anatase-type tin(IV) oxide (No. 141); PBEsol; average electron effective mass: 0.21 m_e; vs measured: SnO2 (P42/mnm): electron mass = 0.3 m_e (density-of-states)
Li5PS4Cl2 (Amm2), +1% biaxial strain in the (001) plane, other dimensions held; r2SCAN; average electron effective mass: 1.21 m_e
Li2CuTeS3I (No. 8), +1% (010) biaxial strain; PBE+D3; average electron effective mass: 0.39 m_e
BAl6PAs6 (Imm2); PBE; average electron effective mass: 0.24 m_e